First-principles data

When tetragonal YGe2TaO8 in #119 (uniaxial ε_[001] = +4.5%, ε⊥ = 0) is calculated with LAK, the hole effective mass (harmonic mean over directions) is 5.192 m_e, the elastic strain energy is 29.74 meV per atom and the uniaxial normal stress (compression negative) is 17.40 GPa.

When B2 strontium monoxide (P = 5 GPa) is calculated with LDA (remark: doubtful), the hole effective mass (harmonic mean over directions) is 0.745 m_e.

When monoclinic ordered GaP0.6As0.4 in #5 is calculated with PBEsol, the hole effective mass (harmonic mean over directions) is 0.160 m_e.

When orthorhombic CdHgZn2S4 in #40 is calculated with PBEsol+D3(BJ), the hole effective mass (harmonic mean over directions) is 0.258 m_e.

We ran PBEsol on monoclinic MgZnHg4S6 in #8 and found that its hole effective mass (harmonic mean over directions) is 0.139 m_e.

We ran r2SCAN on orthorhombic Ta2O5 (ditantalum pentoxide) in #55 (remark: doubtful) and found that its hole effective mass (harmonic mean over directions) is 4.668 m_e.

We ran TPSS on orthorhombic Ba3CdO4 in #65 (remark: doubtful) and found that its hole effective mass (harmonic mean over directions) is 0.856 m_e.

We ran r2SCAN+D3(BJ) on orthorhombic Sc2S3 (discandium trisulfide) in #70 and found that its hole effective mass (harmonic mean over directions) is 0.468 m_e.